First-principles data

* CoCu<sub>3</sub> (space group #221): GGA-PBEsol (remark: doubtful: it includes the strain energy of another functional's geometry) ΔH<sub>mix</sub> from the Fm-3m end members Cu and Co 189.1 meV atom⁻¹